Calculated properties

The P–C complex (PSi–CSi) in beta-Si<sub>3</sub>N<sub>4</sub> (P6<sub>3</sub>/m) (charge state -3, C1 symmetry) was studied in RPBE at r²SCAN's lattice (remark: the defect has a further local mode, which wasn't calculated; further local modes may be missing), where its minimum P-N bond distance at the defect site equals 1.540 Å and its interatomic distance d_C–N from the defect C, averaged over 2 adjacent N atoms equals 1.515 Å.